First-principles data

Task: estimate the SevenNet-l3i5 (machine-learned potential) result for hexagonal molybdenum tungsten selenide (MoWSe4) (P-6m2) (remark: doubtful: it includes the strain energy of another functional's geometry).
Answer: formation enthalpy -0.60 eV per atom